DFT results

formula & system & method & remark & segregation energy from a substitutional site in bulk Al3Sc (negative if bound) [eV] \\
\hline
Ti substituting for Sc at the coincidence interface of Al3Sc(111) with Ti(0001) & substituting for Sc 1.3 Å from the interface plane, one solute atom per 0.87 nm², matched at 1:4 surface cells, rotated by 0°, Ti strained by -1.6% and -1.6% & DFT (r2SCAN) & not checked against measurements; an idealized interface, with no sites tried inside the Ti & -0.34 \\